Calculated properties

Crystal	Symmetry	System	Functional	Remark	Ionization potential [eV]
Ga2AlNP2(100) surface	I-4m2	5.5 Å thick	HISS	-	5.85
NiBi2F8	-	Sn substituting for Bi in a sheet, 1 in 6	DFT-r2SCAN	not the ground state; doubtful	6.64
MgHg2Zn2Te5	I-4m2	(100) surface, 6.7 Å film	PBEsol+D3	-	5.02
YInSe3	P3m1	sheet, 1 layer	rSCAN	doubtful	7.13
In2Ga2P3As(010) surface	Cm	6.0 Å thick	DFT-PBEsol	-	5.48
lanthanum(III) selenide (La2Se3)	P21/m	(110) slab, 11.3 Å thick	DFT-PBEsol	-	5.51
AuSbTe(110) surface	C2/c	12.6 Å thick	DFT-HSE06	-	4.99
Bi2Sb4SeTe8	C2/m	freestanding sheet, 1 monolayer	HSEsol	-	5.34
Cu2MoSe4	I-42m	freestanding sheet, 2 monolayers	DFT-HSE06	-	5.86
BaCaTe4(100) surface	P4/nbm	3.4 Å thick	N12	-	4.19
K2HOCl	P21/m	(100) surface, 12.1 Å film	TM	-	4.39
SnGeS2Se2	Cm	freestanding sheet, 2 monolayers	PBEsol+D3(BJ)	doubtful	5.68
NaBaAgSnSe4	I-4	(100) surface, 11.1 Å film	optB88-vdW	-	5.79
MgHgZn2Te4(11-20) surface	P3m1	8.8 Å thick	DFT-HSE06	-	5.82
KLi2AcBi2(11-20) surface	P-3m1	7.3 Å thick	DFT-HSE06	-	3.74
BiSbSe3	-	freestanding sheet	DFT-r2SCAN	doubtful	5.85
ZnTiO3	Cmc21	(010) surface, 13.7 Å film	DFT (LDA)	-	6.39
zirconium tungstate (ZrW2O8)	-	N substituting for O (1-fold site) in a sheet, substitution level 1/24	HSE12s	doubtful: the cell isn't fully relaxed	8.86
SrAuAs(11-20) surface	P-6m2	4.4 Å thick	MS-B86bl	-	2.96
CrClBr2	C2/m	sheet, 2 layers	rev-vdW-DF2	-	6.41
LaCoN3	P-1	(100) surface, 8.1 Å film	DFT-PBEsol	-	2.90
SnSe5	C2/m	freestanding sheet, 2 monolayers	HSE12s	-	6.13
Al4PAs3(11-20) surface	P3m1	7.9 Å thick	DFT-r2SCAN	-	5.87
BaMg2P2O8(10-11) surface	P-3	8.0 Å thick	HISS	-	8.05